Simulation summary

[r²SCAN] Hf2ZrC2N in Immm, no. 71: bulk modulus = 253 GPa
[r²SCAN] In2Cr3O12 in P21/c, no. 14: volume = 15.8 Å³ per atom
[r²SCAN] ScHf6TaGe16 in Cmm2, no. 35: density = 9.64 g/cm³, energy above competing phases = 28 meV/atom, cohesive energy = 5.12 eV/atom, states at Fermi level = 0.29 per eV per atom
[r²SCAN] NaSrPd4Si4 in P4/mmm: density = 6.07 g/cm³, energy above competing phases = 23 meV/atom, cohesive energy = 4.42 eV/atom, states at Fermi level = 0.41 per eV per atom